DFT results

We ran r2SCAN on an interstitial nickel atom (Ni_i) in monoclinic hafnium oxide (P21/c, No. 14) (charge 0, atom: Hf with 7 O at 2.05 to 2.32 Å and 1 Ni at 2.59 Å, 2.6 Å from the defect) and found that its ground-state partial charge on hafnium from Bader analysis is 2.57 e and its defect-induced change in the Bader charge on hafnium is -0.09 e.

We ran r2SCAN on r2SCAN+rVV10 geometries on an O atom (in OH; bonded to H, and to Al of the surface; accepting an H bond from O) of reacted H2O (split into OH (on Al) and H (on O)) on bare amorphous Al2O3 (coverage 0.90 per nm²) (remark: one small patch, and a learned potential made the glass; other products may be lower) and found that its Bader effective charge of oxygen in the ground state is -1.41 e, its final-state partial charge on O from Bader analysis, including the charge of the core hole is -0.96 e and its adsorbate's uptake of Bader electrons in response to core ionisation (overstates the charge transfer) is 0.17.

When AlCl3 adsorbed on fluorinated wurtzite ZnO(0001), with 5.6 bridging F per nm² (coverage 0.92 per nm², intact) is calculated with HSE06-D3//r2SCAN+rVV10 (remark: not checked against measurements; partly dissociated, with a bond stretched by over 18%; the slab has an unscreened polarization field; at best metastable, as a reacted form is lower in r2SCAN+rVV10; a bond of the surface opens), the adsorption energy E_ads, with ½ E(Al2Cl6) as the adsorbate reference is -3.08 eV.

We ran RPBE//r2SCAN+rVV10 on the reaction MoCp2H2 → MoH(C5H5)2* + H* (MoCp2H2 = bis(cyclopentadienyl)dihydridomolybdenum) on Cu (111), bare (0.88 nm² cell) (remark: not checked against measurements) and found that its ΔE, separated reactants → adsorbed products is 0.95 eV.

When molybdenum on the aluminum site (Mo_Al) in monoclinic YAl3N4 (Cm, No. 8) (an ordered alloy, on the 2a site with 4 N neighbours at a mean 1.95 Å, in the growth that favours it most, with chemical potentials relative to the elements of 0 eV for Mo and -1.93 eV for Al) is calculated with r2SCAN with HSE06 band edges (remark: the host itself is unstable; the chemical potentials are unsure; not checked against measurements), the formation energy at the VBM for charge state +2 is -3.09 eV, the formation energy at the VBM for charge state +1 is -0.95 eV, the formation energy at the VBM for charge state 0 is 2.07 eV, the formation energy at the VBM for charge state -1 is 5.56 eV, the formation energy at the VBM for charge state -2 is 9.76 eV and the defect formation energy at mid-gap is 0.62 eV.

We ran r2SCAN on cubic carbon (Fd-3m, No. 227) (under a constant hydrostatic pressure of 8 GPa, in shear on (111) along [11-2], other stresses relaxed, stress and strain counted from the hydrostatic state) and found that its shear-induced dilatation at 21% shear strain is 1.0 %, its shear-induced dilatation at 24.5% shear strain is 1.1 %, its shear-induced dilatation at 28% shear strain is 1.4 %, its shear-induced dilatation at 31.5% shear strain is 1.7 %, its shear-induced dilatation at 32.6% shear strain is 1.9 % and its shear-induced dilatation at 33.2% shear strain is 2.0 %.

We ran r2SCAN+rVV10 on the reaction Si-F + HCl → Si-Cl + HF of one molecule with one Si-F bond in fluorinated silica glass (SiOF) at 7 at.% F (simulated as Si36F8O68) (at one 1.58 Å bond picked as typical, with the attacked Si bonded to F at 1.58, O at 1.60, O at 1.60 and O at 1.62 Å, and the leaving F to 1 Si, in the product) (remark: the glass is a bond-switching model) and found that its Bader charge on Si at the site of attack is 3.20 e and its Bader charge on the Cl atom of the molecule is -0.75 e.

We ran CCSD(T)//ωB97X-D3(BJ) on the gas-phase dissociative ionization e⁻ + InMe(NEtMe) → In(NEtMe) + CH3⁺ + 2 e⁻ (remark: not checked against measurements) and found that its minimum energy thermochemically required for the reaction at 0 K is 10.55 eV.

We ran DD-RSH-CAM on an interstitial molybdenum atom (Mo_i) in cubic dysprosium oxide (Ia-3, No. 206) (remark: a lower state may be missing; this method missed its lab check on levels) and found that its spectral width of the emission at T = 300 K (h⁺ capture, initial q = +2) is 0.63 eV.

When *Mo(NH3)(CO)2 → *Mo(NH3)(CO) + *CO on β-Mo2N(001) (Mo/N-terminated) is calculated with harmonic transition-state theory on RPBE//rev-vdW-DF2 (remark: the surface itself rearranges; no saddle, as the path falls straight to the products), the log10 of the forward rate coefficient in s⁻¹ at 200 °C is 3.6, the log10 of the forward rate coefficient in s⁻¹ at 300 °C is 5.4 and the log10 of the forward rate coefficient in s⁻¹ at 400 °C is 6.6.

We ran scalar-relativistic LDA on the gallium–arsenic neutral-atom pair in isolation (lowest electronic state found, relative to the separate atoms) (remark: not checked against measurements) and found that its energy relative to the separated atoms at R = 0.25 Å is 10375.0 eV, its energy relative to the separated atoms at R = 0.3 Å is 6829.9 eV, its energy relative to the separated atoms at R = 0.35 Å is 4500.2 eV, its energy relative to the separated atoms at R = 0.4 Å is 3090.5 eV, its energy relative to the separated atoms at R = 0.45 Å is 2213.0 eV and its energy relative to the separated atoms at R = 0.5 Å is 1612.9 eV.

We ran ωB97M-V//ωB97X-D3(BJ) on gaseous MoH(CO)3 (name: tricarbonylhydridomolybdenum) (remark: not checked against measurements; unsure, as CCSD(T) disagrees) and found that its adiabatic electron affinity (AEA) is 2.77 eV.

When Ag on Ga's site in InGaZnO4 (P2/m) (with its cations ordered, in its lowest form at each charge) is calculated with HSEsol (remark: not checked against measurements), the Ω_rel for q = -1 with EF at the valence-band maximum is 8.0 Å^3 and the charge-state -1 relaxation volume, Fermi level pinned to the conduction band edge is 4.4 Å^3.

When a 4-layer stack of BN in Ab Bc Ca Ac stacking (sites lettered from the bottom, anions in capitals) is calculated with LDA (remark: not checked against measurements), the a (fixed at the monolayer value) is 2.489 Å, the Δφ (electrostatic potential in vacuum, above minus below) is 297.6 mV and the out-of-plane 2D polarisation (positive upwards) is 2.635 pC/m.

We ran LAK + Landauer transport on P substituting for Al at the Σ3 (111)[1-10] symmetric tilt grain boundary in CsCl-type RuAl (1.62 solute atoms per nm²) (remark: the same calculation in r2SCAN missed its lab check on pure metals' clean boundaries; may not be converged) and found that its segregation-induced change in GB specific resistance is -0.16 fΩ m², its area-normalized resistance is 1.37 fΩ m², its mean probability of electron backscattering at the interface is 65.5 % and its G/A (Landauer) is 0.4776 ×10¹⁵ S/m².

We ran PBE0-D3(BJ)//ωB97X-D3(BJ) on the gas-phase electron-impact dissociative ionization e + IrCl2(OH) → IrCl(OH)⁺ + Cl + 2e (remark: not checked against measurements; includes a large, rough spin-orbit shift; a ground state's spin is unsure) and found that its minimum energy thermochemically required for the reaction at 0 K is 12.15 eV.